Computed values

compound & space group & system & functional & remark & ΔE$_{sub}$ [eV] \\
\hline
KLaGeSe$_{4}$ & P2$_{1}$ & substitutional Cl impurity at the Se site (site 4 of 4), substitution level 1/16 & HSE06 & doubtful: it includes the strain energy of another functional's geometry & 0.4 \\
HfPt$_{2}$Ni & P4/mmm & substitutional Ta impurity at the Hf site, substitution level 1/8 & r2SCAN & - & 2.0 \\
SnTe$_{2}$ & Pa$\bar{3}$ & substitutional Sb impurity at the Te site, substitution level 1/16 & HSE06 & doubtful: it includes the strain energy of another functional's geometry & 0.2 \\
KNa$_{2}$BiBr$_{6}$ & R3 & substitutional Zn impurity at the Na site (site 2 of 2), substitution level 1/6 & N12 & - & 3.2 \\
Hg3Zn2Te5 & Cm & Bi substituting for Te (site 4 of 5), 1 in 15 & LDA & doubtful: it includes the strain energy of another functional's geometry & 1.3 \\
BaMgGa & P4/nmm & substitutional Sn impurity at the Ga site, substitution level 1/8 & PET-MAD-S 1.6 (machine-learned potential) & - & -0.8 \\
4H-ZnS & P63mc & Ge substituting for Zn (site 2 of 2), 1 in 16 & r2SCAN+rVV10 & - & 2.8 \\
Yb$_{2}$CN$_{2}$O$_{2}$ & P$\bar{3}$m1 & substitutional Se impurity at the N site, substitution level 1/8 & HSE06 & doubtful: it includes the strain energy of another functional's geometry & 0.6 \\